Simulation summary

MACE-MPA-0 (machine-learned potential) run on tetragonal PdO₂ (I4₁/amd) finished: lowest zone-centre optic mode frequency (negative when imaginary) = 81.33 1/cm
GFN1-xTB (tight binding) run on W3HfS8 (P-6m2) finished: lowest zone-centre optic mode frequency (negative when imaginary) = 15.24 1/cm
PET-OMat-S (machine-learned potential) run on YSc4GaN6 (P4mm) finished: lowest zone-centre optic mode frequency (negative when imaginary) = -165.3 1/cm
PBE run on hexagonal NiLa₄OS₆ (P6₃mc) finished: lowest zone-centre optic mode frequency (negative when imaginary) = 12.86 1/cm
MACE-MPA-0 (machine-learned potential) run on cubic ordered Ta₀.₅Nb₀.₅Co₃ (Fm3̄m) finished: lowest zone-centre optic mode frequency (negative when imaginary) = 77.96 1/cm
PBEsol run on monoclinic ZnMg₂O₃ (C2/m) finished: lowest zone-centre optic mode frequency (negative when imaginary) = 134.9 1/cm, average ε_∞ = 3.780, orientationally averaged refractive index in the long-wavelength limit = 1.944
r2SCAN+rVV10 run on hexagonal ordered In₀.₅Ga₀.₅Se (P6₃mc), biaxial ε_∥ = -1.5%, (0001) plane finished: lowest zone-centre optic mode frequency (negative when imaginary) = 18.67 1/cm
PBE run on WMo (Cmmm), -0.8% uniaxial strain along [001] finished: lowest zone-centre optic mode frequency (negative when imaginary) = 140.7 1/cm
PET-OMAD-S (machine-learned potential) run on tetragonal TeSe (P4/mmm), [110] axis strained uniaxially by -1.5% finished: lowest zone-centre optic mode frequency (negative when imaginary) = 93.03 1/cm
PBE run on GeSSe, two-dimensional structure finished: lowest zone-centre optic mode frequency (negative when imaginary) = 126.7 1/cm
GFN1-xTB (tight binding) run on wurtzite GaP (P6₃mc) finished: lowest zone-centre optic mode frequency (negative when imaginary) = 71.61 1/cm
PET-OMat-S (machine-learned potential) run on trigonal Mo₅CrN₆ (P3̄m1) finished: lowest zone-centre optic mode frequency (negative when imaginary) = 93.92 1/cm
PET-OMat-S (machine-learned potential) run on AuCu3-type ScIn3 (Pm-3m), -1.2% uniaxial strain along [111] finished: lowest zone-centre optic mode frequency (negative when imaginary) = 84.14 1/cm
PBE run on α-GeTe, biaxial ε_∥ = -0.8%, (101̄0) plane finished: lowest zone-centre optic mode frequency (negative when imaginary) = 103.1 1/cm
revPBE+D3(BJ)-ATM run on layered hexagonal ScN finished: lowest zone-centre optic mode frequency (negative when imaginary) = 247.8 1/cm
MACE-MPA-0 (machine-learned potential) run on IrCoNi2Si4 (Pm) finished: lowest zone-centre optic mode frequency (negative when imaginary) = 107.3 1/cm
PET-OMAD-S (machine-learned potential) run on Pt6SnSi2 (P-62m) finished: lowest zone-centre optic mode frequency (negative when imaginary) = -90.63 1/cm
PBE run on orthorhombic Si₂CSn (Pmm2) finished: lowest zone-centre optic mode frequency (negative when imaginary) = 137.9 1/cm
r2SCAN run on trigonal ordered Ge₀.₇₅Si₀.₂₅ (P3m1) finished: lowest zone-centre optic mode frequency (negative when imaginary) = 68.18 1/cm
PET-OMat-S (machine-learned potential) run on orthorhombic MoTiNb₂O₈ (Pmmm) (remark: doubtful: it relaxed to a cell whose proportions differ from the given one's by over 8%) finished: lowest zone-centre optic mode frequency (negative when imaginary) = -171.8 1/cm
LDA run on monoclinic ZrSi₃O₈ (P2/m) finished: lowest zone-centre optic mode frequency (negative when imaginary) = 148.8 1/cm
PBE run on orthorhombic ordered Ta₀.₅Nb₀.₅Bi (Imm2) finished: lowest zone-centre optic mode frequency (negative when imaginary) = 75.94 1/cm
PBE run on MgHg3S2Te2 (P3m1) finished: lowest zone-centre optic mode frequency (negative when imaginary) = 17.01 1/cm
MACE-MPA-0 (machine-learned potential) run on 3C-SiC, [001] axis strained uniaxially by -1.2% finished: lowest zone-centre optic mode frequency (negative when imaginary) = 747.3 1/cm
PBE run on PbTiO2Te (P4/mmm) finished: lowest zone-centre optic mode frequency (negative when imaginary) = -442.4 1/cm
PET-OMat-S (machine-learned potential) run on rhombohedral Ni₃SO₆ (R3) finished: lowest zone-centre optic mode frequency (negative when imaginary) = 154.2 1/cm
PBEsol run on Hf3TiO8 (Amm2) finished: lowest zone-centre optic mode frequency (negative when imaginary) = -149.3 1/cm, average ε_∞ = 5.862
PBE run on trigonal Al₂InSb₃ (P3m1), +1.5% [11̄00] uniaxial strain, lateral dimensions fixed finished: lowest zone-centre optic mode frequency (negative when imaginary) = 37.04 1/cm
PBE+D3 run on Li4CaSe2I2 (P4/mmm) finished: lowest zone-centre optic mode frequency (negative when imaginary) = 33.14 1/cm
PBEsol run on hexagonal SnNaP (P6₃mc) finished: lowest zone-centre optic mode frequency (negative when imaginary) = 35.66 1/cm
MACE-MPA-0 (machine-learned potential) run on B2 ScRu (Pm-3m), -1.2% uniaxial strain along [001] finished: lowest zone-centre optic mode frequency (negative when imaginary) = 162.2 1/cm
PBEsol+D3(BJ) run on TlAlPAs (R3m) finished: lowest zone-centre optic mode frequency (negative when imaginary) = 45.86 1/cm